Calculated properties

Al4 Li3 Rh2 [P-3m1] by r2SCAN => volume-normalized absorption cross section of a small nanosphere in water (400–700 nm) 33 μm²/μm³, volume-normalized absorption cross section of a small nanosphere in water (700–1350 nm) 3.7 μm²/μm³
Ca2 Rh3 Si1 [R-3m] by r2SCAN => volume-normalized absorption cross section of a small nanosphere in water (400–700 nm) 18 μm²/μm³, volume-normalized absorption cross section of a small nanosphere in water (700–1350 nm) 5.3 μm²/μm³
Fe1 Ir1 Rh1 W1 [I-4m2] by r2SCAN => volume-normalized absorption cross section of a small nanosphere in water (400–700 nm) 7.7 μm²/μm³, volume-normalized absorption cross section of a small nanosphere in water (700–1350 nm) 4.0 μm²/μm³
Al1 Ga6 La2 [P-3m1] by r2SCAN => volume-normalized absorption cross section of a small nanosphere in water (400–700 nm) 10 μm²/μm³, volume-normalized absorption cross section of a small nanosphere in water (700–1350 nm) 3.3 μm²/μm³